Computed values

Task: estimate the SG4 result for Pb₂MgSnSe₄ (P2/m) (uniaxial strain ε = +2.25% along [010]).
Answer: strain energy E_s 2.296 meV per atom and σ (uniaxial, tension positive) 1.293 GPa

Task: estimate the DFT (r2SCAN) result for Mg5S3Se2 (Cm) (+2.4% biaxial strain in the (001) plane, other dimensions held).
Answer: strain energy E_s 10.29 meV per atom and average in-plane stress (tensile positive) 2.725 GPa

Q: What does DFT (r2SCAN) give for BaSb2Al2O7 (R32) (+2.4% uniaxial strain along [11-20], other dimensions held)?
A: The strain energy E_s is 3.811 meV per atom and the σ (uniaxial, tension positive) is 2.942 GPa.

Q: What does DFT (r2SCAN) give for BaHfP2O8 (C2/m) (+0.75% uniaxial strain along [001])?
A: The strain energy E_s is 0.242 meV per atom and the σ (uniaxial, tension positive) is 0.701 GPa.